DFT results

compound	symmetry	case	method	remark	result
α-aluminum oxide	-	carbon–yttrium defect pair (C_{O}–Y_{Al}), in its lowest form at each charge	r²SCAN	not checked against measurements	charge-state -1 relaxation volume, Fermi level pinned to the valence band edge 20.2 Å^3; relaxation volume in charge state -1 with the Fermi level at the conduction band minimum 12.2 Å^3
m-hafnia	-	sulfur–tantalum defect pair (S_{O}–Ta_{Hf}), charge +1, on the O site with 3 Hf at 2.04 to 2.14 Å, atom: S with 1 Ta at 2.32 Å, 4 Hf at 2.40 to 3.21 Å and 8 O at 2.64 to 2.99 Å, part of the defect	HSE06 ΔSCF on r2SCAN geometries	such values missed their lab check, which had only other elements	S 2p core-level binding energy shift relative to substitutional S on the O site in charge state 0 0.50 eV
pristine Mo(110) after an uptake of 3.6 Cl atoms nm⁻²	-	recoil ejection of MoCl from the surface, kick along the outward normal to the group MoCl as a whole with ligands that it shared with its neighbours, which has 10 Mo-Mo and 2 Cl-Mo bonds to the surface and whose Mo lies 1.92 Å below the highest atom, 0.84 nm² cell at 0 K	r2SCAN molecular dynamics	not checked against measurements	estimated kinetic energy of outward center-of-mass motion of escaped MoCl for a recoil of 9.604 eV 0.45 eV; estimated kinetic energy of outward center-of-mass motion of escaped MoCl for a recoil of 12.27 eV 3.21 eV
the gas-phase protolysis TaBr5 + H2O2 → Ta(OOH)Br4 + HBr	-	-	ωB97M-V//ωB97X-D3(BJ)	-	κ_Eck at 100 °C for the highest-lying TS 1.2; κ_Eck at 200 °C for the highest-lying TS 1.1; κ_Eck at 300 °C for the highest-lying TS 1.1; κ_Eck at 400 °C for the highest-lying TS 1.1
α-cristobalite SiO2(101) slab bearing 4.9 single silanols (≡Si-OH) per square nanometer of surface	-	band of the antisymmetric C-H stretch of CH3 bonded to Si (4 modes per cell) at the reacting site after the step O-H* + SiMe3(NC4H8) → O-SiMe2(NC4H8)* + CH4, 1.6 nm² cell	rev-vdW-DF2	not checked against measurements; the product may have lower forms	integrated IR absorption intensity per cell, polarised along the surface normal 7.7 km/mol
amorphous In-Zn oxide (In:Zn = 1:5)	-	Zn atom (bonded to 3 O; to 4 O without the defect; 1.76 Å from the defect) at an O vacancy (charge 0; the missing O was bonded to 4 Zn; nearest metals Zn at 1.6 Å, Zn at 1.7 Å, Zn at 1.8 Å, Zn at 2.0 Å and Zn at 3.4 Å)	r²SCAN	such values missed their lab check; a learned potential made the glass	C_Q(⁶⁷Zn) -28.9 MHz; electric field gradient asymmetry parameter 0.69
rhombohedral YOF	R-3m	N on O's site	HSE06	this charge state isn't settled	minimum N–O interatomic distance in charge state +5 1.23 angstrom; nitrogen displacement from the lattice site in the +5 charge state 1.38 angstrom; minimum N–O interatomic distance in charge state +4 1.33 angstrom; nitrogen displacement from the lattice site in the +4 charge state 2.48 angstrom; minimum N–O interatomic distance in charge state +2 1.39 angstrom; nitrogen displacement from the lattice site in the +2 charge state 0.49 angstrom
silicon	-	selenium–selenium defect pair (Se_{Si}–Se_{Si}), charge +1, spin 1/2, about D3d symmetry, nucleus: Si with 4 Si at 2.35 to 2.37 Å, 2.35 Å from the atom with the most spin, mean of 12 alike	DD-PBE0 on HSE06 geometries	probably depends on the cell's size; sensitive to the k-mesh	atomic spin population (Voronoi partitioning) 0.009 electrons
β-Si3N4(0001) with 6.0 NH2 and 6.0 NH per nm²	-	etch step (*N)SiF3 + ClF3(g) → *N(ClF2) + SiF4(g) (ClF3 breaking the last Si-N back bond; once the site has reacted with 2 HF), 1.50 nm² cell	r2SCAN+rVV10	-	ZPVE correction to ΔE_rxn (separated products relative to separated reactants) -0.01 eV
reaction Ni(Me-amd)2* → Ni(CH3NC(CH3)NCH2)(Me-amd)* + H* on Al/Ni-terminated NiAl(110) precovered with 5.5 C2H5 per nm²	-	1.64 nm² cell, Me-amd: N,N'-dimethylacetamidinate	r2SCAN+rVV10//rev-vdW-DF2	the same calculation in rev-vdW-DF2 missed its lab check on clean surfaces' barriers; the barrier may be far too high, as the path may not begin at the reactant's lowest pose; counts from the reactant's rearranged layer; the top may be too high, as its layer is in a higher form than the reactant's; the search may have missed a lower arrangement of the layer; getting through the layer probably has a higher barrier	ETS − E(gas-phase reactant) 0.71 eV
amorphous GeSe2	-	one CH4 molecule, at one cell's lowest site, centred 3.27 Å from the nearest atom of the undisturbed glass, closest contact H to Se 2.88 Å, at rest	r2SCAN+rVV10	a learned potential made the glass	guest harm. vib. freq. (13th highest, glass fixed) 160 cm^-1; guest harm. vib. freq. (14th highest, glass fixed) 130 cm^-1; guest harm. vib. freq. (15th highest, glass fixed) 100 cm^-1
tungsten	Pm-3n, #223	sulfur in an interstitial position (S_{i}), under 1 bar each of H2S and H2, if no compound forms	RPBE on rescaled r2SCAN geometries	not checked against measurements	common logarithm of the equilibrium S-to-host atom ratio in solid solution at 100 °C -59.5; common logarithm of the equilibrium S-to-host atom ratio in solid solution at 400 °C -34.3; common logarithm of the equilibrium S-to-host atom ratio in solid solution at 800 °C -22.6
reaction Ni(CH2CHCH2)(Cp)* → Ni(Cp)* + CH2CHCH2* on Ni-terminated δ-Ni2Si(100) (axes b < a < c) precovered with 5.7 CH3 per nm²	-	1.05 nm² cell	harmonic transition-state theory on rev-vdW-DF2	this method missed its lab check on clean surfaces' barriers; the layer rearranges into a higher form than its reference, and a lower one may exist; may be too fast, as any rise to the separated fragments isn't counted	log10(k1/s⁻¹), forward step, T = 200 °C -1.3; log10(k1/s⁻¹), forward step, T = 300 °C 1.1; log10(k1/s⁻¹), forward step, T = 400 °C 2.8; log10 of the probability of reaction per impinging gas molecule at 300 °C, provided the layer does not block it -11.2
bare Cu(100) surface	-	C atom (in C5H5; bonded to H and 2 C, and to Cu of the surface; one of 4 alike) of reacted MgCp2 (split into C5H5Mg (on Cu) and C5H5 (on Cu)), coverage 0.99 per nm²	r2SCAN+rVV10	other products may be lower	d_C-H 1.08 angstrom; d_min(C–C) 1.42 angstrom; longest C-C bond distance 1.43 angstrom; adsorbate–surface C–Cu bond length 2.21 angstrom; vertical offset Δz from the highest non-H atom of the pre-adsorption surface 2.2 angstrom
amorphous multicomponent oxide with In, Ga and Zn cations in a mole ratio of 1:3:6	-	O atom (neighbours Ga at 1.82 Å (which has 4 O), Zn at 1.93 Å (4 O), Zn at 1.93 Å (5 O)), defect-free, quenched sample 6, 1 eV broadening, energy scale calibrated to ZnO's measured peak	r2SCAN with a full core hole	not checked against measurements; a learned potential made the glass	O K-edge absorption intensity at the top of peak 1 of 3 (as a cross section) 1.19 Mb; cross section at the 2nd of 3 maxima in the O K-edge NEXAFS 0.73 Mb; O K-edge XANES intensity at the top of peak 3 of 3 (as a cross section) 0.46 Mb
Ir(111) covered by a quarter monolayer of fcc-hollow O in a (2×2) structure	-	band of the bend of CH bonded to two C and Pt (mixed with the C-C stretch of CH bonded to two C and Pt; the 4th highest in wavenumber of 6 such; one mode per cell) at the reacting site after the step Pt(MeCp)Me3 → C9H15Pt* + H* (Pt(MeCp)Me3 dissociates at a C-H bond of the ring's methyl), 1.0 nm² cell	PBEsol	not checked against measurements; the product may have lower forms	integrated IR absorption intensity per cell, polarised along the surface normal 0.1 km/mol